Simulation summary

We ran DFT (r2SCAN) on Y$_3$Ag$_2$Ga in C2/m and found that its a is 8.838 Å, its length of lattice vector b is 5.111 Å, its lattice parameter c is 6.257 Å, its theoretical density is 6.488 g/cc, its mean nearest-neighbor separation is 3.118 Å and its mean separation ⟨d⟩ between gallium and its 14 closest neighbors is 3.336 Å.
When a substitutional niobium impurity at the titanium site (NbTi) in AlB2-type titanium diboride (6.25% Nb doping) is calculated with DFT (r2SCAN), the a is 3.031 Å, the lattice parameter c is 3.227 Å, the doped-site bond distance d$_{avg}$, averaged over the 12 nearest neighbours is 2.403 Å and the lattice volume change on a per-atom basis is 0.533 %.
When a neutral F vacancy (2-fold site) in FeBi2F8 in C2/m (33-atom cell) is calculated with HISS, the theoretical HOMO-LUMO gap is 2.327 eV, the M$_{tot}$ per cell is 11 Bohr magnetons and the largest atomic spin magnetic moment is 3.575 Bohr magnetons.
We ran LDA+U on the ordered Sr$_{0.5}$Ca$_{0.5}$TiO$_3$(100) surface in I-42m (5.4 Å slab) and found that its ionization potential (IP) is 5.69 eV.
When the (110) surface of Pd3CuZn in Cmcm (7.9 Å film) is calculated with HSE12s (remark: doubtful: it includes the strain energy of another functional's geometry), the surface energy is 1.45 J m-2.
When Ga substituting for Al in Pu3Al in P4mm (1 in 8) is calculated with DFT (r2SCAN), the DOS within ~0.4 eV of E$_F$ is 1.344 states/eV per atom, the M$_{tot}$ per cell is 0.018 Bohr magnetons and the largest atomic spin magnetic moment is 4.498 Bohr magnetons.
When a substitutional platinum impurity at the aluminum site (PtAl) in cubic titanium trialuminide (1/24 substitution) is calculated with DFT (r2SCAN), the DOS within ~0.4 eV of E$_F$ is 0.459 states/eV per atom.
When a substitutional lead impurity at the scandium site (PbSc) in spinel Sc$_2$ZnO$_4$ (1/8 substitution) is calculated with hybrid DFT (HSE06) (remark: doubtful), the M$_{tot}$ per cell is 0.000 Bohr magnetons and the largest atomic spin magnetic moment is 0.000 Bohr magnetons.
When a substitutional palladium impurity at the copper site (PdCu) in Cu$_2$HgSnS$_4$ in I-42m (1/10 substitution) is calculated with DFT (r2SCAN), the theoretical HOMO-LUMO gap is 0.000 eV.
We ran HSE03 on the (11-20) surface of NbV2C2 in R-3m (6.0 Å film) and found that its WF is 3.56 eV.
When a substitutional tantalum impurity at the hafnium site (Ta$_{Hf}$) (next to 6 N) in Hf$_2$VCN$_2$ in P3m1 (1/8 substitution) is calculated with hybrid DFT (HSE06) (remark: doubtful: it includes the strain energy of another functional's geometry), the energy of substitution is 1.49 eV.
We ran HISS on the (10-10) surface of CaAg2Ga in R-3m (3.9 Å film) and found that its theoretical E$_{gap}$ is 0.00 eV.
When B substituting for Zn (site 1 of 3) in CdZn3Se4 in Cm (1 in 12) is calculated with DFT (LDA) (remark: doubtful: it includes the strain energy of another functional's geometry), the energy of substitution is 3.01 eV.
When a neutral C-on-Cl antisite in RbNiC2N2Cl in I4/mmm (28-atom cell) is calculated with DFT (r2SCAN), the M$_{tot}$ per cell is 3 Bohr magnetons and the largest atomic spin magnetic moment is 1.642 Bohr magnetons.
We ran DFT (r2SCAN) on Fe$_3$Sn$_7$ in Im-3m and found that its a is 9.168 Å.
We ran DFT-PBEsol on a neutral interstitial boron atom (B$_{i}$) in UGa$_3$ in Pm-3m (supercell of 32 atoms) and found that its displacement d$_{max}$ of the most displaced host atom is 0.206 Å.
When BaIrO3 in P63mc is calculated with BEEF-vdW, the DOS within ~0.4 eV of E$_F$ is 0.495 states/eV per atom.
When a substitutional palladium impurity at the nickel site (PdNi) in Pt$_3$NiCuAl$_3$ in R3 (1/4 substitution) is calculated with hybrid DFT (HSE06), the energy of substitution is -0.87 eV.
We ran DFT-PBEsol on the CoPd$_4$Al$_5$(110) surface in P4/mmm (4.2 Å slab) and found that its total magnetic moment per atom is 0.00 μB/atom.
We ran HSEsol+SOC on a (100)-cut slab of Hf$_5$In$_2$ (slab thickness ca. 13 Å, Miller indices {211} referred to the underlying cubic lattice) and found that its theoretical E$_{gap}$ is 0.00 eV.
We ran hybrid DFT (HSE06) on TiRu$_3$P$_2$ in Pmc2$_1$ and found that its DOS within ~0.4 eV of E$_F$ is 0.170 states/eV per atom.
When ordered Hf$_{1.5}$Zr$_3$Ti$_{1.5}$FeSe$_2$ in P31m is calculated with DFT-PBEsol, the E$_f$ is -0.68 eV per atom.
We ran hybrid DFT (HSE06) on a neutral missing copper atom (VCu) (16-fold site) in ScCu$_5$ in F-43m (supercell of 48 atoms) (remark: doubtful: a label or description may not fit the structure that was computed) and found that its DOS within ~0.4 eV of E$_F$ is 0.408 states/eV per atom.
We ran SCAN+rVV10 on the (11-20) facet of CsSrBr$_3$ (cesium strontium bromide) in R3c (8.4 Å slab) and found that its ionization potential (IP) is 6.79 eV.